We ran DFT (r2SCAN) on Mg2GaB (magnesium gallium boride) (P-3m1, no. 164) and found that its volume is 16 Å³/atom.

We ran r2SCAN, for its lowest face on Ni16CuSn3GePTeSe (I4mm, no. 107) and found that its surface energy is 0.29 J/m² and its work function is 4.37 eV.

When SrMg2N2 (strontium magnesium nitride) (P-3m1, no. 164) is calculated with SCAN, the density is 3.84 g/cm³.

We ran DFT (r2SCAN) on the (110) face of Co-Ru-Ga compound CoRuGa2 (Fm-3m, no. 225) (remark: on (110), O next to Co, Ga and Ru, H to Ru) and found that its energy of H2O's fragments side by side in r2SCAN is -0.76 eV.

We ran evGW0 on Mg2SeS (Pmc2_1, no. 26) and found that its calculated band gap is 5.2 eV.

We ran DFT (r2SCAN) on Hf2Zr2Hg2CN2 (P-3m1, no. 164) and found that its net magnetic moment is 0.0 μB/atom.

We ran DFT (r2SCAN) on Ru2GaGe (ruthenium gallium germanide) (Fm-3m, no. 225) and found that its formation energy is -0.3 eV/atom.

We ran r2SCAN+rVV10 on KZr8Ge8Sb4Te4 (Cmmm, no. 65) and found that its formation energy is -0.8 eV/atom.

We ran G0W0 from r2SCAN on CaHg2Cd2O4(OH)Cl (C2/m) and found that its calculated band gap by G0W0 is 2.75 eV.

When the (001) face of ReGaSi (rhenium gallium silicide) (P4/nmm, no. 129) is calculated with RPBE, the adsorption energy of C by RPBE is 2.63 eV, the adsorption energy of O by RPBE is 0.47 eV and the adsorption energy of C less that of O by RPBE is 2.16 eV.

When the (110) face of Cs2SnTe3 (cesium tin telluride) (C2/m, no. 12) is calculated with DFT (r2SCAN), the surface energy is 0.1 J/m2.

We ran DFT (r2SCAN) on ScTa3O9 (Pmc21) and found that its bulk modulus is 124 GPa.

When the Fe-Pt compound Fe8Pt (I4/mmm, no. 139) is calculated with DFT (r2SCAN), the bulk modulus is 188 GPa.

When Cu2O3 (R-3c) is calculated with hybrid DFT (HSE06), the calculated band gap is 2.1 eV.

We ran DFT-PBEsol on CaMnF4 (calcium manganese fluoride) (P2_1/c, no. 14) and found that its formation energy is -3.1 eV/atom.

When Ca2Cu(PO4)2 (C2/m, no. 12) is calculated with r2SCAN+U+rVV10, the largest atomic moment is 0.72 μB, the magnetisation is 0.00 T and the lead of parallel spins over the best other order is -12 meV per magnetic atom.